{"formula": "TlAsSe2", "sg": "R3m", "case": "on the lattice of TlAsTe2", "xc": "MACE-MPA-0 (machine-learned potential)", "remark": "without LO-TO splitting", "highest optical phonon frequency at Γ [cm^-1]": 201}
{"formula": "Sn4SrSe5", "sg": "Immm", "xc": "DFT-r2SCAN", "cell length a [Å]": 4.303, "lattice parameter b [Å]": 6.077, "lattice parameter c [Å]": 21.55, "ρ [g/cm^3]": 5.642, "mean NN distance [Å]": 3.017, "shortest Sr nearest-neighbour distance [Å]": 3.039}
{"formula": "TiY2CaO6", "sg": "R3", "xc": "evGW@r2SCAN", "calculated lowest direct bandgap [eV]": 7.090}
{"formula": "AlLu2ScO6", "sg": "C2/m", "xc": "HSE12s", "calculated bandgap [eV]": 5.9}
{"formula": "ZnMgTe2", "sg": "P-4m2", "xc": "DD-RSH-CAM", "calculated lowest direct bandgap [eV]": 2.999}
{"formula": "Ba2SeTe", "sg": "R-3m", "xc": "r2SCANh", "calculated bandgap [eV]": 2.4}
{"formula": "MgGeP2", "sg": "I-42d", "case": "-1% biaxial strain in the (100) plane", "xc": "DFT-r2SCAN", "lowest zone-center optical phonon frequency (negative if imaginary) [cm^-1]": 113.0}
{"formula": "gamma-PbCsI3", "sg": "Pnma", "case": "+0.5% biaxial strain in the (001) plane", "xc": "DFT-HSE06", "longest Cs–X distance (X = first-shell neighbor) [Å]": 4.516, "lattice strain perpendicular to the (001) planes [%]": -0.438}
{"formula": "Ga4CN2O", "sg": "I-42m", "xc": "B1WC", "calculated lowest direct bandgap [eV]": 2.760}
{"formula": "Bi2In2Se5", "sg": "P-3m1", "case": "-3% biaxial strain in the (0001) plane", "xc": "BEEF-vdW", "strain energy E_s [meV per atom]": 10.85, "average in-plane stress (σ_xx + σ_yy)/2 (tensile > 0) [GPa]": -2.105}
{"formula": "YMn2Ga2C", "sg": "P4/mmm", "case": "-3% uniaxial strain along [100]", "xc": "DFT-r2SCAN", "remark": "without LO-TO splitting", "highest optical phonon frequency at Γ [cm^-1]": 614}
{"formula": "Al5P3NSb", "sg": "R3m", "xc": "DFT-HSE06", "electronic DOS in a window of about ±0.2 eV centered on the Fermi energy [states/eV per atom]": 0.071}